Simulation summary

With PW91, we obtain for Bi1 Na6 Sb1 (space group #187) a volume of 31.0 Å³ per atom. Calculations on Ga5 In3 Se5 Te3 (space group #156) with PBE+D3(BJ) yield a volume of 28.2 Å³ per atom.